Task: estimate the DFT-HSE06 result for Nb₂O₅ in #63.
Answer: calculated band gap 4.19 eV
As measured, Nb2O5 (amorphous) has a band gap of 3.4 eV.

Task: estimate the DFT-r2SCAN result for MgHf2Ni9 in R-3m.
Answer: energy of formation -0.32 eV/atom

Q: What does DFT-r2SCAN give for Mn in #217?
A: The net moment is 0.37 μB/atom.

Q: What does DFT-r2SCAN give for CaIrSn₂ in #63?
A: The shear modulus is 44 GPa and the Young's modulus is 112 GPa.

Q: What does DFT-r2SCAN give for the (210) surface of TiGe in Pnma?
A: The adsorption energy of whole H2O in r2SCAN is -0.82 eV.

Q: What does DFT-r2SCAN give for AuSn₈W₇O₃₂ in #1?
A: The volume is 13.8 Å³/atom.

Task: estimate the RPBE result for the SrPd(010) surface in #63.
Answer: adsorption energy of O by RPBE -0.30 eV

Task: estimate the r²SCAN+rVV10 result for Sc₄TaN₅ in #194.
Answer: volume 11.0 Å³/atom

Q: What does DFT-r2SCAN give for a neutral vacant N site (Va_N) in Sr₄GeN₄ in #14 (N-rich)?
A: The defect formation energy is 1.72 eV.

Task: estimate the DFT-r2SCAN result for the RuSi₁₅N₃₂(101̄1) surface in #148 (remark: may be polar).
Answer: surface energy 3.68 J/m2

Task: estimate the r²SCAN+rVV10 result for CaSc₂Te₄ in #12.
Answer: shear modulus 23 GPa and Young's modulus 57 GPa

Q: What does DFT-r2SCAN give for a neutral vacant O site (Va_O) in SrGeO₃ in #221?
A: The change of the net moment by a vacancy is 0.00 μB.